When a freestanding (111)-oriented monoclinic ZrO$_2$ (P21/c) thin film with a thickness of 5 cation layers (1x2 slab supercell without adsorbates) is calculated with one-shot HSE06 on r²SCAN+rVV10 orbitals and geometries (remark: not checked against measurements; the k-mesh can miss a band edge), the two-surface average ionization energy (IE) is 7.86 eV, the electron affinity averaged over both surfaces is 2.43 eV and the calculated band gap E$_g$ (counting any surface states) is 5.42 eV.

We ran one-shot HSE06 on r²SCAN+rVV10 orbitals and geometries on an antipolar o-HfO$_2$ (211) film (Pbca, freestanding, 5 cation layers thick) (Miller indices referred to a 10.0 × 5.2 × 5.0 Å cell, 4 H$_2$O adsorbed per 89 Å² surface cell on each side) (remark: this method missed its lab check; sensitive to the arrangement of H; the k-mesh can miss a band edge) and found that its ionization energy from the bulk VBM at the surface with the higher vacuum level is 7.52 eV and its IP (bulk VBM, lower-vacuum-level side) is 7.31 eV.

We ran r²SCAN+rVV10 on a freestanding (001)-oriented monoclinic Hf$_{0.5}$Zr$_{0.5}$O$_2$ (P21/c) thin film with a thickness of 5 cation layers (bare, with alternating planes of hafnium and zirconium) (remark: the same calculation in HSE06 missed its lab check; the k-mesh can miss a band edge) and found that its ionization energy from the bulk VBM at the surface with the higher vacuum level is 7.72 eV and its IP (bulk VBM, lower-vacuum-level side) is 7.66 eV.